We ran r2SCAN+rVV10 on a C atom (in CH3; bonded to 3 H, and to Ga of the surface; one of 2 alike) of reacted GaMe3 (split into CH3Ga (on Ga and N) and 2 × CH3 (on Ga)) on pristine GaN (10-10) facet (coverage 1.01 × 10¹⁴ cm⁻²) (remark: other products may be lower) and found that its d(C–H) is 1.09 Å, its d(C–Ga_surf) is 1.97 Å and its vertical offset Δz from the highest non-H atom of the pre-adsorption surface is 2.0 Å. When a C atom (bonded to H and 2 C; one of 3 alike) of intact adsorbed pyridine on bare zinc-blende ZnS(110) (coverage 0.82 × 10¹⁴ cm⁻²) is calculated with r2SCAN+rVV10, the d(C–H) is 1.08 Å, the C-C bond length (min) is 1.38 Å, the longest C–C bond is 1.39 Å and the vertical offset Δz from the highest non-H atom of the pre-adsorption surface is 3.2 Å. We ran r2SCAN+rVV10 on a C atom (bonded to 3 H and C; one of 2 alike) of intact adsorbed iPrOH on clean β-Ga2O3(010) surface (coverage 0.73 × 10¹⁴ cm⁻²) (remark: the surface is metastable, as it has a lower form) and found that its d(C–H) is 1.09 Å, its length of the C–C bond is 1.51 Å and its vertical offset Δz from the highest non-H atom of the pre-adsorption surface is 2.9 Å. We ran r2SCAN+rVV10 on a C atom (bonded to 2 H, O and C) of intact adsorbed EtOH on clean anatase TiO2(101) surface (coverage 0.86 × 10¹⁴ cm⁻²) and found that its d(C–H) is 1.09 Å, its d(C–O) is 1.45 Å, its length of the C–C bond is 1.51 Å and its vertical offset Δz from the highest non-H atom of the pre-adsorption surface is 2.2 Å.